{"formula": "InSb", "xc": "r²SCAN+rVV10", "formation energy [eV per atom]": -0.20, "experiment": "formation enthalpy = -30.5 kJ/mol (298.15 K)"}